Formula; Symmetry; Theory; Volume [Å³ per atom]
AlGaSe₂; Cm, no. 8; r2SCAN+D3(BJ); 25